We ran DFT (PBEsol) on Gd,Ta-codoped polar orthorhombic HfO2 (Pca2₁) with 12.5% Gd and 12.5% Ta on the cation sites (stress-free, one quasi-random Hf24Gd4Ta4O64 cell, uniform polarization reversal through the tetragonal structure) (remark: not checked against measurements) and found that its barrier height for polarization switching is 49.7 meV per formula unit, its reaction energy of polarization switching, E_final − E_initial, without dopant rearrangement is -3.3 meV per formula unit and its spontaneous polarization Ps (half the switched charge along c) is 53.3 μC/cm².
We ran HSE06 on r²SCAN+rVV10 geometries on polar orthorhombic (Pca21) HfO2 with Fe on 6.25% of the cation sites and compensating vacancies on 1.56% of the O sites (stress-free, one quasi-random Hf30Fe2O63 cell, lowest unconstrained path found for polarization reversal in 32 formula units) (remark: not checked against measurements) and found that its barrier height for polarization switching is 56.3 meV per formula unit.